## a shorted capacitor of polar (Pca21) Hf0.5Zr0.5O2 (001) between O-ended IrO2(100) electrodes, 8 cation planes thick, ordered alloy, rutile IrO2 strained to fit the film, abrupt single-domain model, polarization counted from cubic fluorite, with 1/2 O removed for each outermost cation at its top interface, polarized toward the top interface, at the interface that the polarization points toward
r2SCAN+rVV10 results
remark: not checked against measurements; an electrode reconstructed; the film became distorted at an interface; the film reconstructed here
areal density of Zr(film)–Ir(electrode) contacts: 7.6 per nm²
minimum Zr(film)–Ir(electrode) interatomic distance d<sub>min</sub>: 2.78 Å
mean separation of film Zr and electrode Ir atoms in contact across the interface: 3.19 Å